Q: What does r²SCAN give for orthorhombic MnVO<sub>4</sub> (Pmc2<sub>1</sub>)?
A: The calculated band gap is 0.0 eV.

Task: estimate the LDA result for tetragonal Sc<sub>2</sub>CoIn (P4/mmm).
Answer: average DOS within approximately ±0.2 eV of the Fermi level 0.678 states/eV per atom, average band velocity magnitude at E<sub>F</sub> 3.896 10⁵ m/s and largest local magnetic moment (spin contribution) 0.000 Bohr magnetons

Task: estimate the DD-RSH-CAM result for trigonal RhC<sub>6</sub>N<sub>6</sub>H<sub>3</sub> (P-31m) (on the lattice of CoC6N6H3).
Answer: calculated direct gap E<sub>g</sub>,dir 9.850 eV

Task: estimate the PET-OMat-S (machine-learned potential) result for orthorhombic LaNi<sub>2</sub>AsN (Cmcm) (+1.5% shear strain between [001] and [010]).
Answer: strain energy 0.639 meV atom⁻¹ and shear stress component 0.948 GPa